Q: What does r²SCAN give for monoclinic Au6Ga2Sn (C2/m)?
A: The minimum Au–Ga interatomic distance is 2.64 Å and the minimum Au–Sn interatomic distance is 2.80 Å.